Simulation summary

tetragonal Sc1 Si1 Y1 (I4/mmm, no. 139) by DFT-PBEsol → density 4.058 g/cm³, mean distance to the nearest neighbour 2.897 Å, lattice constant a 4.167 Å, lattice constant c 15.26 Å, mean distance from the Y site to its 13 nearest neighbours 3.351 Å
monoclinic Ni1 Pd2 Si4 (C2/m, no. 12), uniaxial strain ε = +1.6% along [100] by DFT-r2SCAN → volume 14.8 Å³ per atom
monoclinic Au1 Sb2 Si4 (C2/m, no. 12) by optB88-vdW (remark: doubtful: it includes the strain energy of another functional's geometry) → energy of formation 0.32 eV per atom
zinc-blende CdTe, [001]–[110] shear strain: +1.5% by B3LYP → calculated band gap 1.73 eV [measured: unstrained CdTe (F-43m): band gap 1.45 eV (bulk)]